We ran r²SCAN on the Hf-Ru-In compound Hf$_4$Ru$_5$In [P4/mmm] and found that its G-modulus is 105 GPa, its Young's modulus of elasticity is 268 GPa, its Poisson ratio (ν) is 0.28, its mass per unit volume is 13.2 g/cm^3, its bulk modulus under hydrostatic loading is 204 GPa and its universal anisotropy index A^U is 0.18.

We ran r2SCAN+rVV10 on KH$_2$ICl$_8$ [P-1] and found that its 3p-projected electron count per K site in the occupied bands is 6.0, its centre of gravity of the occupied K 3p states with respect to the top of the valence band is -11.71 eV, its 1s-projected electron count per H site in the occupied bands is 0.4, its centre of gravity of the occupied H 1s states with respect to the top of the valence band is -5.14 eV, its 5p-projected electron count per I site in the occupied bands is 3.3 and its 3p-projected electron count per Cl site in the occupied bands is 5.4.